When ordered MgAl$_{0.5}$Ga$_{1.5}$S$_{2}$Se$_{2}$ in P1, triclinic is calculated with mBJ (remark: doubtful), the hole mass (harmonic mean over directions) is 1.619 m_e.
We ran MACE-MPA-0 (machine-learned potential) on Ti$_{2}$Mo$_{6}$Al in C2/m, monoclinic and found that its shear modulus (Hill average) is 81.52 GPa, its Young's modulus (Hill average) is 218.1 GPa, its Poisson's ratio (Hill average) is 0.338, its longitudinal speed of sound in a polycrystal is 6.377 km/s, its transverse speed of sound in a polycrystal is 3.158 km/s and its elastic Debye temperature is 420.9 K.